Simulation summary

Within PET-MAD (a learned potential), O migration along the Pb–Si²⁺–CH2 path at the Si(111)/SiO2 interface, with Pb replacing Si⁰ and CH2 replacing a host O atom (model A, entry 20, Si–Si bond length 2.39 Å, Si–O–Si angle 135°) is found to have a site energy difference (final site minus initial site) of 0.627 eV and a migration barrier E_m of 3.01 eV.